Relaxed structures from a DFT study of an O vacancy near the interface of SiO2 on the polar faces of Al0.25Ga0.75N

They can include metastable forms and reference structures, such as a clean host or a free molecule. Learned potentials proposed many of the starting structures, and made any amorphous part.

A periodic cell (Al40Ga118H12N150O145Si66, charge +1, net moment 1 μB), relaxed in HSE06:
531
Lattice="11.0371 11.4701 0 -11.9201 11.4701 0 0.8757 -0.6175 24.9292" pbc="T T T"
N -2.992 7.181 0.508
N 2.29 8.836 0.453
N -3.43 18.631 0.464
N 1.847 20.291 0.478
N -6.87 11.048 0.601
N 4.613 11.054 0.585
N -2.088 4.15 0.686
N 3.28 5.71 0.722
N 0.148 6.44 0.704
N -6.06 7.924 0.701
N 5.41 7.923 0.685
N -2.528 15.62 0.69
N 5.792 16.356 0.75
N 2.846 17.175 0.729
N -0.284 17.904 0.716
N -0.734 9.557 0.848
N 7.776 10.308 0.834
N -5.693 16.358 0.757
N -1.176 21.025 0.847
N -1.119 1.121 0.929
N 1.02 3.385 0.852
N -3.711 10.309 0.851
N -10.051 11.876 0.882
N 1.425 11.878 0.877
N -1.561 12.606 0.941
N -4.712 13.368 0.879
N 6.772 13.366 0.867
N 0.584 14.857 0.856
N -7.803 14.159 0.97
N 3.682 14.16 0.962
Ga -1.194 7.707 1.235
Ga -7.393 9.285 1.228
Ga 4.084 9.294 1.21
Ga -3.902 16.874 1.243
Ga -1.636 19.173 1.22
Ga -0.337 4.692 1.334
Ga -3.459 5.401 1.25
Ga 1.907 7.027 1.26
Ga -4.271 8.505 1.318
Ga 7.214 8.499 1.282
Al -10.441 10.059 1.293
Al 1.039 10.06 1.28
Ga 6.344 11.545 1.335
Ga -8.189 12.31 1.319
Ga 3.293 12.312 1.304
Ga -0.777 16.16 1.34
Ga 1.472 18.486 1.281
Ga 2.769 3.969 1.428
Al 5.003 6.168 1.375
Al 9.473 10.845 1.432
Al -2.004 10.851 1.426
Ga -5.14 11.547 1.352
Ga -2.926 13.86 1.407
Ga 8.559 13.855 1.399
Ga 2.336 15.436 1.43
Al 4.57 17.633 1.38
Al 0.578 1.648 1.459
Al 0.14 13.121 1.461
Ga -6.027 14.634 1.506
Ga 5.459 14.633 1.5
N -3.46 5.446 3.238
N 1.953 7.01 3.248
N -1.222 7.717 3.211
N 7.144 8.481 3.234
N -7.389 9.222 3.226
N 4.089 9.225 3.21
N 1.084 9.98 3.199
N -3.903 16.919 3.233
N -1.66 19.188 3.202
N 0.644 21.451 3.208
N 0.61 1.643 3.322
N -0.327 4.688 3.28
N 4.986 6.216 3.275
N -4.338 8.481 3.26
N -2.054 10.792 3.301
N 9.427 10.792 3.305
N -5.167 11.557 3.302
N 6.316 11.556 3.288
N -8.211 12.322 3.292
N 3.269 12.324 3.281
N 0.17 13.115 3.324
N -2.969 13.876 3.349
N 8.516 13.874 3.343
N -0.766 16.16 3.283
N 4.549 17.685 3.28
N 1.517 18.48 3.262
N 2.788 3.995 3.362
N -6.031 14.675 3.417
N 5.453 14.673 3.412
N 2.352 15.468 3.362
Al 5.408 7.989 3.842
Ga -0.717 9.497 3.846
Ga 1.01 3.437 3.941
Ga -2.104 4.207 3.916
Al 3.24 5.747 3.899
Ga 0.147 6.477 3.862
Ga -2.985 7.217 3.884
Al -6.074 7.984 3.864
Al 2.367 8.755 3.865
Ga -3.84 10.271 3.9
Ga 7.64 10.27 3.892
Ga -6.925 11.017 3.914
Ga 4.559 11.019 3.898
Ga -9.989 11.797 3.874
Ga 1.495 11.796 3.863
Ga -1.617 12.593 3.906
Ga 9.864 12.594 3.915
Ga -7.819 14.125 3.942
Ga 3.666 14.124 3.936
Ga 0.575 14.911 3.936
Ga -2.545 15.681 3.907
Al -5.618 16.445 3.909
Al 5.863 16.443 3.916
Al 2.806 17.217 3.909
Ga -0.293 17.951 3.865
Ga -3.423 18.695 3.869
Al 1.925 20.226 3.883
Ga -1.156 20.968 3.853
Ga -4.732 13.342 3.961
Ga 6.753 13.339 3.956
N 3.204 5.753 5.804
N 0.162 6.448 5.837
N -2.985 7.243 5.834
N -6.088 8.025 5.774
N 5.397 8.031 5.753
N 2.381 8.736 5.794
N -0.735 9.509 5.797
N 7.597 10.31 5.849
N -10.004 11.813 5.823
N 1.476 11.81 5.815
N -1.63 12.586 5.842
N -5.616 16.443 5.81
N 5.861 16.442 5.811
N 2.771 17.228 5.812
N -0.273 17.926 5.841
N -3.415 18.724 5.819
N 1.939 20.21 5.811
N -1.167 20.986 5.804
N 0.975 3.447 5.874
N -2.059 4.216 5.864
N -3.887 10.308 5.854
N -6.908 11.008 5.879
N 4.576 11.008 5.865
N 9.855 12.588 5.85
N -4.756 13.313 5.9
N 6.728 13.309 5.893
N -7.828 14.121 5.884
N 3.652 14.121 5.877
N 0.536 14.923 5.866
N -2.495 15.689 5.853
Al -0.319 4.696 6.444
Al 1.899 6.981 6.402
Ga -1.205 7.731 6.427
Al -7.359 9.253 6.442
Al 4.121 9.255 6.417
Ga 1.029 10.024 6.415
Ga -2.084 10.785 6.407
Ga 9.401 10.788 6.416
Ga 0.146 13.102 6.427
Ga -2.962 13.877 6.425
Ga 8.516 13.871 6.443
Ga 2.322 15.431 6.445
Al -0.757 16.173 6.434
Al 1.467 18.454 6.416
Ga -1.638 19.212 6.433
Ga 0.593 21.504 6.442
Ga 0.59 1.627 6.456
Ga 2.759 3.954 6.451
Ga -3.424 5.462 6.505
Ga 4.982 6.257 6.461
Ga -4.329 8.507 6.479
Ga 7.157 8.51 6.467
Al -5.184 11.555 6.462
Al 6.3 11.557 6.461
Ga -8.242 12.313 6.471
Ga 3.244 12.314 6.452
Ga -6.052 14.658 6.476
Ga 5.434 14.657 6.476
Ga -3.852 16.945 6.474
Ga 4.55 17.716 6.494
N -0.322 4.671 8.332
N 1.895 6.966 8.309
N 4.15 9.228 8.331
N -2.096 10.78 8.342
N 9.395 10.782 8.349
N -2.971 13.872 8.348
N -0.763 16.146 8.32
N 1.469 18.436 8.328
N 0.619 1.589 8.401
N 2.791 3.91 8.397
N 5.022 6.26 8.448
N -1.245 7.749 8.372
N -4.374 8.486 8.444
N 7.117 8.483 8.432
N -7.327 9.23 8.355
N 1.02 10.083 8.39
N -5.195 11.58 8.357
N 6.284 11.575 8.357
N -8.271 12.361 8.429
N 3.21 12.356 8.418
N 0.168 13.067 8.369
N 8.505 13.861 8.363
N 5.395 14.698 8.432
N 2.349 15.393 8.385
N -3.892 16.934 8.42
N -1.668 19.236 8.38
N 0.596 21.569 8.421
N -3.474 5.443 8.458
N -6.082 14.704 8.459
N 4.596 17.715 8.487
Ga 0.086 6.464 8.93
Ga 2.361 8.76 8.879
Al 1.469 11.849 8.932
Ga -1.645 12.579 8.915
Ga 9.837 12.578 8.949
Al 3.655 14.153 8.932
Ga -0.345 17.938 8.924
Ga 1.922 20.235 8.905
Ga 1.002 3.398 9.028
Ga -2.094 4.17 9.008
Ga 3.24 5.69 8.996
Ga -0.784 9.522 8.975
Ga -3.869 10.286 8.981
Ga 7.623 10.287 8.976
Ga -6.946 11.037 9.023
Ga 4.539 11.021 8.998
Al -9.991 11.86 9.014
Ga -4.723 13.363 8.971
Ga 6.735 13.376 9.004
Al -7.837 14.134 8.958
Ga 0.566 14.876 9.004
Ga -2.533 15.652 8.99
Al -5.607 16.472 9.037
Ga 2.818 17.157 9.028
Ga -1.204 21.012 9.007
Ga -3.007 7.236 9.088
Al -6.081 8.005 9.137
Al 5.407 8.014 9.106
Al 5.852 16.418 9.129
Ga -3.426 18.717 9.085
N 2.313 8.725 10.838
N -1.664 12.6 10.817
N -7.827 14.16 10.837
N 3.617 14.171 10.788
N -2.078 4.115 10.923
N 0.122 6.498 10.86
N -3.846 10.314 10.905
N 7.643 10.295 10.892
N 1.474 11.851 10.87
N 9.829 12.595 10.851
N 6.778 13.372 10.943
N 0.523 14.793 10.95
N -2.529 15.595 10.904
N -0.304 17.956 10.851
N 1.878 20.183 10.87
N 0.977 3.322 10.977
N 3.158 5.731 10.973
N -2.992 7.251 11.031
N -0.771 9.562 10.964
N -6.966 11.001 10.983
N 4.482 10.982 11.002
N -9.971 11.872 10.967
N -4.688 13.388 10.955
N -5.601 16.473 10.981
N 2.743 17.197 11.019
N -3.397 18.715 11.035
N -1.184 21.053 10.992
N -6.154 8.068 11.114
N 5.341 8.065 11.073
N 5.844 16.396 11.085
Al 1.84 6.977 11.172
Ga 1.02 10.053 11.245
Al 1.413 18.431 11.163
Ga 3.274 12.406 11.305
Ga -6.055 14.657 11.251
Ga 0.616 21.535 11.339
Al 0.51 1.557 11.539
Ga -0.314 4.676 11.523
Ga 9.372 10.848 11.513
Ga -2.102 10.851 11.47
Ga -5.188 11.588 11.533
Ga 6.3 11.584 11.512
Al 0.071 13.023 11.459
Al 8.539 13.84 11.514
Al -2.914 13.859 11.518
Ga -0.76 16.145 11.501
Ga -8.163 12.399 11.582
Ga 5.367 14.552 11.601
Ga 2.28 15.358 11.649
Ga 2.729 3.901 11.65
Ga -3.356 5.413 11.659
Ga 4.937 6.231 11.684
Ga -1.202 7.734 11.712
Ga 7.199 8.546 11.661
Ga -4.302 8.554 11.668
Al -7.534 9.318 11.677
Al 3.949 9.257 11.701
Ga -3.778 16.897 11.669
Ga -1.604 19.22 11.707
Ga 4.523 17.691 11.796
O -0.171 12.378 13.054
O 4.778 13.621 13.11
O 0.197 1.006 13.161
H 2.818 3.764 13.174
H -0.987 7.904 13.225
O -8.47 9.603 13.201
O -7.346 12.811 13.228
O -2.551 13.633 13.194
O 8.809 13.616 13.207
H 2.306 15.261 13.175
O -0.704 16.565 13.247
H -1.334 19.379 13.209
O -0.155 5.126 13.265
O 3.098 9.161 13.258
O 6.432 11.342 13.272
O -4.926 11.563 13.318
O -2.833 5.348 13.383
O 7.515 8.906 13.436
O -4.048 9.012 13.437
O -3.401 16.659 13.431
O 4.87 5.954 13.469
O 9.058 11.051 13.627
O 4.593 17.611 13.627
O -2.363 11.061 13.659
Si -1.559 12.559 13.854
Si 9.802 12.572 13.908
Si 7.49 10.405 14.012
Si -3.952 10.501 14.006
Si -1.454 5.249 14.198
Si -1.983 16.701 14.206
Si -7.064 13.439 14.631
Si 4.843 13.827 14.713
O -5.833 14.543 14.74
Si -8.254 9.356 14.799
Si 3.272 9.023 14.877
Si 4.311 6.065 14.958
O -7.871 7.831 14.999
O 5.993 14.964 14.963
Si 3.873 17.858 15.046
O -1.916 18.11 15.033
O -7.026 10.368 15.114
O -1.445 3.99 15.215
O 3.121 4.974 15.233
O -1.36 6.543 15.205
O 3.663 7.509 15.24
O 4.462 10.05 15.153
O 3.349 14.251 15.191
O 2.66 16.784 15.235
O -1.826 15.531 15.321
O -1.164 12.969 15.35
O -8.414 13.851 15.359
O -0.964 1.446 15.46
O 1.017 3.226 15.558
O -4.412 10.598 15.58
O 7.026 10.553 15.558
O 5.226 12.532 15.591
O 0.758 14.843 15.615
O 1.969 9.344 15.816
Si 2.308 15.311 15.814
Si 2.546 3.602 15.855
O -9.446 9.639 15.863
Si 5.492 10.986 15.944
Si -0.785 14.457 15.913
Si -0.522 2.934 15.98
O 5.509 5.856 16.049
O -6.144 12.624 15.966
O -3.626 5.558 16.058
Si -5.906 10.922 16.089
Si -2.993 18.604 16.132
Si -5.268 14.142 16.236
O 9.035 8.743 16.348
Si 6.763 15.527 16.262
O -6.217 6.469 16.389
Si -2.449 6.669 16.375
O -2.769 8.27 16.593
O -0.468 9.62 16.727
O -3.772 13.867 16.707
O -0.722 21.546 16.848
O 7.755 14.427 16.906
Si 1.078 9.313 17.178
O -5.946 15.098 17.322
Si 0.749 20.997 17.252
O 2.67 3.653 17.44
Si -1.909 9.363 17.445
Si 9.712 9.746 17.4
O 2.552 15.368 17.388
O 5.63 15.709 17.409
Si 5.733 5.25 17.524
O 5.18 10.677 17.483
O -1.207 14.34 17.477
O -2.546 17.856 17.523
O -0.811 3.052 17.579
O -6.277 10.491 17.564
Si -5.759 5.764 17.798
O -1.891 6.243 17.833
O -2.801 10.695 17.771
O 8.779 11.021 17.761
O 0.713 19.499 17.936
O 1.146 7.886 17.992
Si -2.732 14.212 17.988
Si -2.318 3.012 18.214
O 1.588 10.49 18.198
O -4.967 17.373 18.349
O 4.411 5.445 18.399
O -9.686 10.546 18.373
O -4.452 6.342 18.616
Si 3.127 4.516 18.703
O -3.159 15.566 18.733
Si -3.392 17.166 18.7
Si 2.757 16.144 18.767
O 4.013 17.176 18.791
O -1.972 20.5 18.831
O -1.502 8.873 18.937
Si -2.929 5.859 19.018
Si 5.121 11.069 19.038
O -2.861 12.998 19.022
O 1.465 17.088 19.005
O 1.943 5.522 19.093
Si -6.371 10.956 19.124
Si -3.303 11.456 19.137
O -2.764 4.255 19.157
Si 8.188 11.642 19.16
O -7.307 12.28 19.228
O 4.217 12.411 19.196
O 8.556 13.201 19.156
Si 0.986 18.602 19.293
Si 1.499 7.05 19.355
O -4.873 11.429 19.413
O 6.631 11.447 19.411
Si 1.376 11.1 19.697
O 3.574 3.393 19.755
O 3.031 14.935 19.79
O -6.857 9.635 19.929
O 4.584 9.756 19.853
Si -10.033 11.098 19.867
O 1.772 12.656 19.869
O 2.199 1.205 20.025
O 2.739 7.824 20.04
O -0.16 10.884 20.113
Si -8.223 13.307 20.124
Si 3.23 13.361 20.077
O -2.945 17.834 20.103
O 2.155 19.373 20.094
Si 10.082 9.834 20.233
O -0.329 18.367 20.229
Si -1.347 9.816 20.253
O 11.419 10.726 20.261
O -2.453 6.576 20.376
O 0.236 6.84 20.369
O -2.661 10.724 20.422
O 8.888 10.886 20.406
Si 3.376 9.135 20.742
Si -8.105 9.107 20.83
O 2.249 10.291 20.787
O -9.087 10.382 20.957
Si -1.755 18.522 20.971
Si -1.142 7.133 21.146
O -1.92 20.102 21.28
O -1.17 8.73 21.41
O 3.884 13.401 21.55
O -7.511 13.405 21.557
O -6.119 11.221 22.127
O 5.335 11.234 22.108
O -7.789 8.621 22.344
O 3.676 8.697 22.285
O -1.895 17.867 22.475
O -1.298 6.463 22.646
Si 4.793 12.643 22.623
Si -6.651 12.63 22.652
O 5.352 4.191 23.238
O 1.586 7.301 23.243
O -5.291 8.621 23.175
O 6.168 8.629 23.166
O 4.923 15.66 23.233
O 0.017 4.247 23.297
O 2.756 4.694 23.346
O -0.45 15.765 23.298
O 2.329 16.17 23.347
O 1.112 18.774 23.274
O -1.279 1.904 23.392
O -2.692 4.092 23.382
O 7.382 6.245 23.392
O -4.049 6.256 23.415
O -5.468 13.407 23.437
O -1.716 13.398 23.378
O 5.991 13.407 23.406
O -3.145 15.579 23.402
O 1.548 0.858 23.513
O 4.671 6.608 23.545
O -2.715 8.336 23.548
Ga 6.016 10.367 23.524
O 1.102 12.348 23.518
O 8.756 8.307 23.56
Si 2.706 8.384 23.563
O 10.336 10.334 23.611
Ga -5.458 10.35 23.553
O -3.722 10.905 23.596
O 7.761 10.888 23.574
O 4.263 18.066 23.566
Si -2.974 18.187 23.642
Si 2.254 19.831 23.61
Ga 1.191 5.564 23.676
Si -2.499 6.754 23.699
O -9.474 9.845 23.709
O 1.992 9.859 23.686
O -1.146 10.362 23.664
Ga -4.906 15.197 23.745
Ga 6.586 15.183 23.73
Ga 0.768 17.028 23.694
Si -1.267 3.449 23.798
Si 4.201 5.073 23.849
Si 6.142 7.228 23.84
O -7.792 12.112 23.759
O 3.678 12.119 23.757
Si -1.714 14.937 23.804
Ga -0.201 0.576 23.877
Si -5.307 7.223 23.854
Ga -0.644 12.075 23.89
Si 3.777 16.538 23.856
Si 8.866 9.835 23.992
Si -2.617 9.854 24.014
Si 2.266 11.409 24.047
Si -9.204 11.4 24.052
H 1.923 2.75 24.758
H 0.09 9.038 24.758
H -3.883 12.724 24.785
H 7.607 12.725 24.773
H 1.49 14.216 24.762
H -0.351 20.513 24.758
H -6.829 13.584 24.888
H 4.658 13.587 24.88
